First-principles data

AlB5N3P3 in Amm2, no. 38 | r²SCAN+D3(BJ) | directionally averaged hole effective mass (harmonic mean) 0.242 mₑ